Task: estimate the r2SCAN+rVV10 result for Ba2RhAg [R3m].
Answer: bulk modulus 21 GPa

Task: estimate the r2SCAN+U+rVV10 result for Co(H₂PO₄)₂·2H₂O [P2₁/c].
Answer: bulk modulus 53 GPa

Q: What does r2SCAN give for Tb₃WB₇ [Cmcm]?
A: The bulk modulus is 177 GPa.

Task: estimate the r2SCAN result for NaGa₄ [I4/mmm].
Answer: bulk modulus 52 GPa